{"formula": "3C-silicon carbide", "sg": "F-43m", "case": "Si_C center, 3C polytype, charge +1, spin 1/2, about Cs symmetry, nucleus: C with 4 Si at 1.85 to 1.90 Å, 3.18 Å from the atom with the most spin", "xc": "r²SCAN on HSE06 geometries", "spin-up minus spin-down electron count in the atom's Voronoi cell [electrons]": 0.057}
{"formula": "m-hafnium oxide", "case": "(Ba_Hf–W_Hf) defect complex, charge +1, spin 1/2, about C1 symmetry, nucleus: Hf with 7 O at 2.00 to 2.79 Å, 2.79 Å from the atom with the most spin", "xc": "DD-PBE0 on HSE06 geometries", "remark": "a lower, rearranged state exists", "spin-up minus spin-down electron count in the atom's Voronoi cell [electrons]": -0.009}